According to r²SCAN shifted to the HSE06 gap, tetragonal SrZnSbF [P4/nmm, no. 129] has a refractive index at 589 nm (across c) of 3.54 and a refractive index at 589 nm (along c) of 2.96. At the r²SCAN shifted to the HSE06 gap level, Pr2NCl3 [Ibam] shows a refractive index at 589 nm (along a) of 2.08, a refractive index at 589 nm (along b) of 2.07 and a refractive index at 589 nm (along c) of 2.13. At the r2SCAN level, monoclinic K3Yb(SO4)3 [Cc, no. 9] shows an electrons per atom (filled shells, K 3p) of 6.0, a band centre from the valence band top (filled shells, K 3p) of -10.98 eV, an electrons per atom (filled shells, Yb 5d) of 1.2, a band centre from the valence band top (filled shells, Yb 5d) of -4.29 eV, an electrons per atom (filled shells, Yb 4f) of 13 and a band centre from the valence band top (filled shells, Yb 4f) of -1.32 eV. At the r2SCAN level, FeIrCuGa [F-43m] shows a volume of 13.1 Å³/atom.